Simulation summary

Na3AlP2 (space group C2/c), -3% biaxial strain in the (001) plane
functional: LDA
direction-averaged hole mass mh (harmonic mean): 1.277 mₑ